HSE06 run on Sb2Se2Te, freestanding sheet, two layers, parallel, Se over Te finished: electron affinity χ = 4.64 eV
revPBE+D3(BJ) run on ordered In0.5Ga0.5S0.5Se0.5, freestanding sheet, two layers, parallel, Se over Ga finished: electron affinity χ = 4.50 eV
r²SCAN run on thallium(I) oxide, freestanding sheet, two layers, turned 180°, Tl over a deeper Tl finished: electron affinity χ = 3.82 eV
r2SCAN+D3(BJ) run on tin diselenide, freestanding sheet, two layers, parallel, Se over Sn finished: electron affinity χ = 5.43 eV
PBE+D3(BJ) run on gallium(II) sulfide, freestanding sheet, two layers, turned 180°, S over Ga finished: electron affinity χ = 3.84 eV
LDA run on CdI2, sheet finished: electron affinity χ = 3.91 eV
LDA run on MoTe2, sheet finished: electron affinity χ = 3.97 eV
HSE06 run on MoSSe, freestanding sheet, two layers, turned 180°, S over Se (remark: doubtful) finished: electron affinity χ = 3.42 eV
PBE run on WSSe, sheet (remark: doubtful) finished: electron affinity χ = 3.19 eV
rev-vdW-DF2 run on GeSb2S4, freestanding sheet (remark: doubtful) finished: electron affinity χ = 6.10 eV
LDA run on zirconium disulfide, freestanding sheet, two layers, turned 180°, S over S finished: electron affinity χ = 5.75 eV
PBE+D3(BJ) run on tin disulfide, freestanding sheet, two layers, parallel, S over S finished: electron affinity χ = 5.24 eV
PBE+D3 run on Sb2SeTe2, freestanding sheet, two layers, parallel, Se over Sb (remark: doubtful) finished: electron affinity χ = 3.76 eV
r2SCAN+D3(BJ) run on InS, sheet, two layers, turned 180°, S over a hollow finished: electron affinity χ = 4.60 eV
LDA run on BiSbSe2Te, freestanding sheet, two layers, parallel, Se over Se (remark: doubtful) finished: electron affinity χ = 4.95 eV
PBE+D3(BJ) run on InScSTe2, freestanding sheet, two layers, parallel, S over In (remark: doubtful) finished: electron affinity χ = 4.67 eV